[TASK] trigonal MgMnCl6 (P312, no. 149) (remark: doubtful): hole mass (harmonic mean over directions) = 3.540 m_e